Interstitial H (charge -1; 8.9 Å into the Si from the interface; nearest its centre are H at 0.0 Å, Si at 1.7 Å and Si at 2.5 Å) in a stack of SiO2 on (001)-oriented Si was studied in PBEsol on HSE06 geometries (remark: atoms' shifts narrowly missed their lab check; one small model of the interface), where its Si 2p ΔBE due to the defect (initial state, single atom, r = 1.7 Å from the defect centre) equals -0.46 eV, its defect-induced Si 2p core-level binding energy shift (initial-state approximation, mean of 3 atoms at 2.5 Å from the defect centre) equals -0.35 eV, its defect-induced Si 2p core-level binding energy shift (initial-state approximation, mean of 3 atoms at 2.6 Å from the defect centre) equals -0.46 eV, its defect-induced Si 2p core-level binding energy shift (initial-state approximation, mean of 3 atoms at 2.9 Å from the defect centre) equals -0.29 eV, its Si 2p ΔBE due to the defect (initial state, single atom, r = 4.2 Å from the defect centre) equals -0.56 eV and its Si 2p ΔBE due to the defect (initial state, single atom, r = 4.3 Å from the defect centre) equals -0.28 eV.